Q: What does r2SCAN+rVV10 give for C12H12N2S2 in P-1 (at 3 GPa)?
A: The hole conductivity effective mass (directional harmonic mean) is 1.451 m_0.